First-principles data

Calculations on CaIn5O8 in F-43m with r²SCAN yield a number of electrons in occupied 5s states per In atom of 0.7, a centre of gravity of the occupied In 5s states with respect to the Fermi energy of -7.27 eV, a number of electrons in occupied 5p states per In atom of 0.7, a centre of gravity of the occupied In 5p states with respect to the Fermi energy of -5.84 eV, a number of electrons in occupied 2p states per O atom of 5.0 and a centre of gravity of the occupied O 2p states with respect to the Fermi energy of -5.16 eV.

Calculations on LaMgGa2 in Pnma with r²SCAN yield a number of electrons in occupied 5d states per La atom of 2.2, a centre of gravity of the occupied La 5d states with respect to the Fermi energy of -1.58 eV, a number of electrons in occupied 4f states per La atom of 0.1, a centre of gravity of the occupied La 4f states with respect to the Fermi energy of -1.17 eV, a number of electrons in occupied 4s states per Ga atom of 1.2 and a centre of gravity of the occupied Ga 4s states with respect to the Fermi energy of -6.20 eV.

Calculations on IrPd2Al4 in Cmmm with r²SCAN yield a number of electrons in occupied 5d states per Ir atom of 8.2, a centre of gravity of the occupied Ir 5d states with respect to the Fermi energy of -3.18 eV, a number of electrons in occupied 4d states per Pd atom of 9.3, a centre of gravity of the occupied Pd 4d states with respect to the Fermi energy of -4.32 eV, a number of electrons in occupied 3p states per Al atom of 2.1 and a centre of gravity of the occupied Al 3p states with respect to the Fermi energy of -4.05 eV.

Calculations on Ti3Fe2Ga in P4/mmm with r²SCAN yield a number of electrons in occupied 3d states per Ti atom of 2.9, a centre of gravity of the occupied Ti 3d states with respect to the Fermi energy of -2.02 eV, a number of electrons in occupied 3d states per Fe atom of 6.9, a centre of gravity of the occupied Fe 3d states with respect to the Fermi energy of -2.10 eV, a number of electrons in occupied 4s states per Ga atom of 1.2 and a centre of gravity of the occupied Ga 4s states with respect to the Fermi energy of -7.10 eV.